First-principles data

We ran r2SCAN+U on Cs2NiInO4 in Cmc21 and found that its theoretical density is 5.04 g cm⁻³ and its energy above the convex hull of competing phases is 68 meV per atom.
When the (2-1-12) surface of PbSb2O6-type SrSb2O6 in P-31m is calculated with r2SCAN meta-GGA, the surface energy σ is 1.08 J m-2.
We ran r2SCAN meta-GGA on BaW2ReN6 in Amm2 and found that its enthalpy of formation is -0.43 eV/atom.
When Ti2MoGeC in Cmcm (spin-orbit: if heavy) is calculated with phonons alone in r2SCAN, at 300 K, the intrinsic (phonon-limited) resistivity ρ_e-ph at T = 300 K (r²SCAN plus SOC correction, if any) is 51.79 μΩ-cm and the electronic mean free path ℓ at T = 300 K from r²SCAN, with any spin–orbit coupling correction included is 4.2 nm.
We ran HSE06 with spin-orbit coupling where it matters, at 300 K on Ba2Ge2Te5 in Pna21 and found that its density of states effective mass for electrons m_de with the HSE06 hybrid functional is 0.70 mₑ.
We ran r2SCAN meta-GGA on ordered IrGa0.75Al0.25 in P4/mmm and found that its theoretical density is 15.18 g cm⁻³, its energy above the convex hull of competing phases is 11 meV per atom, its atomisation energy per atom is 5.65 eV/atom and its total density of states (TDOS) at E_F is 0.25 per eV per atom.
We ran r2SCAN+rVV10 on Zn2InPSe2 in Imm2 (temperature: 300) and found that its phonon thermal conductivity κ_ph in the direction where it is highest, from the Boltzmann equation with r2SCAN at 300 K is 13.75 W m⁻¹ K⁻¹, its average LTC at 300 K excluding isotope scattering, from r2SCAN Boltzmann transport calculations is 12.95 W m⁻¹ K⁻¹, its four-phonon contribution to the total scattering rate of heat-carrying phonons at 300 K (BTE, r2SCAN) is 15.7 %, its phonon mean free path at 50% cumulative lattice thermal conductivity at 300 K (BTE, r2SCAN) is 141.8 nm, its r2SCAN phonon thermal conductivity in the a direction at 300 K from Boltzmann transport theory is 13.75 W m⁻¹ K⁻¹ and its κ_lat,b (300 K, BTE, r2SCAN) is 12.06 W m⁻¹ K⁻¹.
We ran r2SCAN meta-GGA on Be2AlF7 in P312 and found that its optical dielectric constant calculated with r2SCAN is 1.78.
When RaSc2O4 in Pnma is calculated with r2SCAN meta-GGA, the net magnetic moment μ is 0.00 Bohr magnetons per atom.
When Ge4SiO4TeSe5 in P-4 is calculated with r2SCAN meta-GGA, the net magnetic moment μ is 0.00 Bohr magnetons per atom.
We ran r2SCAN+rVV10 on ordered CuGaTe1.5Se0.5 in C2 and found that its theoretical density is 5.93 g cm⁻³, its energy above the convex hull of competing phases is 12 meV per atom and its atomisation energy per atom is 3.44 eV/atom.
We ran rev-vdW-DF2 on AgTe5 in Cmcm and found that its average volume per atom is 29.7 Å³/atom.
When Sn4Sb3 in R-3m is calculated with r2SCAN meta-GGA, the net magnetic moment μ is 0.00 Bohr magnetons per atom.
When Zn2AuInTe4 in I-42m (temperature: 300) is calculated with r2SCAN meta-GGA, the phonon thermal conductivity κ_ph in the direction where it is highest, from the Boltzmann equation with r2SCAN at 300 K is 1.14 W m⁻¹ K⁻¹, the average LTC at 300 K excluding isotope scattering, from r2SCAN Boltzmann transport calculations is 1.04 W m⁻¹ K⁻¹, the four-phonon contribution to the total scattering rate of heat-carrying phonons at 300 K (BTE, r2SCAN) is 28.5 %, the phonon mean free path at 50% cumulative lattice thermal conductivity at 300 K (BTE, r2SCAN) is 16.7 nm, the r2SCAN phonon thermal conductivity in the a direction at 300 K from Boltzmann transport theory is 1.14 W m⁻¹ K⁻¹ and the κ_lat,b (300 K, BTE, r2SCAN) is 1.14 W m⁻¹ K⁻¹.
When the (100) surface of Y3Te4 in Pm-3m is calculated with r2SCAN+rVV10, the surface energy σ is 0.56 J m-2.
When digallium trisulfide in Cmc21 is calculated with r2SCAN meta-GGA, the theoretical density is 3.53 g cm⁻³, the energy above the convex hull of competing phases is 10 meV per atom and the atomisation energy per atom is 3.71 eV/atom. Experiment gives Ga2S3 (Cc) a cohesive energy of 3.92 eV per atom (heats of formation). Experiment gives Ga2S3 (hexagonal) a density of 3.7 g/cm³.
We ran HSE06 hybrid DFT on PbCd6O8 in Fm-3m and found that its average volume per atom is 13.9 Å³/atom.
When GaPHI in P3m1 is calculated with HSE06+D3, the enthalpy of formation is -0.33 eV/atom.
When ordered In0.4Al0.6Sb in C2 is calculated with DD-r2SCANH with spin-orbit coupling, the theoretical electronic band gap is 1.42 eV.
When YAgSe2 in P3m1 (temperature: 900, bands: hse06, carriers: holes, doping: 19) is calculated with AMSET without the carriers' screening of phonons (r2SCAN's bands fitted to HSE06's, with spin-orbit coupling), the S (AMSET, p = 10¹⁹ cm⁻³, T = 900 K) is 505 μV/K, the p-type PF_max (AMSET, 900 K) is 13.6 μW/(cm K²), the peak thermoelectric power factor (PF) for holes along the most favorable axis calculated with AMSET at 900 K is 15.7 μW/(cm K²), the best-to-worst-axis S²σ ratio at 900 K from AMSET, at the hole concentration that maximises the best-axis S²σ is 1.4 and the ZT_max (p-type, T = 900 K, κ_ph assumed) is 0.71.
When AgHg4Br5 in Imm2 is calculated with r2SCANh, of the electrons alone, at long wavelengths, the linear birefringence is 0.700 and the real part of the refractive index is 2.386.
When a (110)-oriented AgCd2InS4 surface in I-4 is calculated with r2SCAN+rVV10 (remark: may be polar), the surface energy σ is 0.65 J m-2.
We ran r2SCAN meta-GGA on PbLaY3Ge3O13 in P63 and found that its shear modulus is 43 GPa and its Young's modulus E is 116 GPa.
When ordered In0.75Al0.25N in I-42m is calculated with r2SCAN+rVV10, the average volume per atom is 14.0 Å³/atom.
When LaY3Rh3PtSbTe3 in R3m is calculated with strained cells' levels (r2SCAN, without spin-orbit coupling), the deformation potential E_def of the valence band is 2.1 eV.
When LiAlSiS4 in C2221 is calculated with r2SCAN+rVV10, the shear modulus is 18 GPa and the Young's modulus E is 47 GPa.
When Sc3SeS3 in I4132 is calculated with r2SCAN meta-GGA, the theoretical density is 3.48 g cm⁻³, the energy above the convex hull of competing phases is 48 meV per atom, the atomisation energy per atom is 5.45 eV/atom and the total density of states (TDOS) at E_F is 0.38 per eV per atom.
When RbCu2VTe4 in Ama2 (temperature: 300, bands: hse06, carriers: electrons, doping: 19) is calculated with perturbation theory (r2SCAN), the high-frequency dielectric constant used as input to AMSET is 8.1.
When MgAg3 in P63/mmc (spin-orbit: if heavy) is calculated with phonons alone in r2SCAN, at 300 K, the intrinsic (phonon-limited) resistivity ρ_e-ph at T = 300 K (r²SCAN plus SOC correction, if any) is 3.27 μΩ-cm and the electronic mean free path ℓ at T = 300 K from r²SCAN, with any spin–orbit coupling correction included is 32.2 nm.
When Tb7HfS12 in Pnnm is calculated with r2SCAN+rVV10, from the Fermi surface, the mean plasma frequency is 1.54 eV.
When BiCuVO5 in P212121 is calculated with r2SCAN meta-GGA (remark: the magnetic order is undecided), the net magnetic moment μ is 0.12 Bohr magnetons per atom.
When Cu2HgSiTe4 in I-42m (temperature: 300) is calculated with r2SCAN+rVV10, the lattice thermal conductivity along the c axis at 300 K (BTE, r2SCAN) is 2.13 W m⁻¹ K⁻¹.